amorphous SiO2 with 4.1 OH per nm², band of the Si-O stretch of OH bonded to Si (2 modes per cell) at the reacting site after the step O-H* + Si(nPr)(OMe)3 → O-Si(nPr)(OMe)2* + MeOH, 1.5 nm² cell by rev-vdW-DF2 (remark: not checked against measurements; one small patch, and a learned potential made the glass; the product may have lower forms; less sure, as it couples to atoms that were held) -> out-of-plane IR intensity per cell 87 km/mol